Q: What does HSE06 on r²SCAN geometries give for an O atom (bonded to 3 In and 1 Zn; 3.47 Å from the defect) at an O vacancy holding one H (charge -1; as H on metal; the missing O was bonded to 1 In, 1 Ga and 2 Zn; nearest metals Ga at 1.7 Å, Zn at 1.9 Å, In at 2.4 Å, Zn at 2.5 Å and Ga at 3.5 Å) in a-InGaZnO$_{4}$ (cooling rate 3 K/ps) (remark: such values missed their lab check; a learned potential made the glass; it may ionize in a larger cell; metals trap two of the electrons, and in HSE06 such forms are almost never as stable as charge +1)?
A: The quadrupole coupling C_Q of ¹⁷O is 2.49 MHz.

Q: What does LAK on r²SCAN geometries give for an O atom (bonded to 4 In; 3.96 Å from the defect) at an O vacancy (charge 0; the missing O was bonded to 4 In; nearest metals In at 1.7 Å, In at 2.3 Å, In at 2.6 Å, In at 2.7 Å and Ga at 3.4 Å) in amorphous In-Ga-Zn oxide (In:Ga:Zn = 10:1:1) (remark: such values missed their lab check; a learned potential made the glass; it may ionize in a larger cell; the sign means little, as η is near 1)?
A: The quadrupole coupling C_Q of ¹⁷O is 2.28 MHz.

Task: estimate the DFT-r2SCAN result for an O atom (of a hydroxyl; neighbours Zn at 2.01 Å (which has 4 O), Ga at 2.03 Å (4 O); H at 0.984 Å; 0.98 Å from the defect) at interstitial H (charge -1; as a hydroxyl; nearest metals Zn at 2.6 Å, Ga at 2.6 Å, Ga at 2.7 Å, In at 3.3 Å and In at 3.3 Å) in amorphous InGaZnO_x (In/Ga/Zn molar ratio 1/3/2) (remark: such values missed their lab check; a learned potential made the glass; metals trap two of the electrons, and in HSE06 such forms are almost never as stable as charge +1).
Answer: quadrupole coupling C_Q of ¹⁷O -5.55 MHz and field-gradient asymmetry η 0.59